DFT results

With N12, we obtain for a neutral silver vacancy (site 2 of 2) in Pd$_{12}$Ag$_3$Cu [P4/mmm] (supercell of 32 atoms) a density of states within about 0.4 eV of the Fermi level of 1.019 states/eV per atom.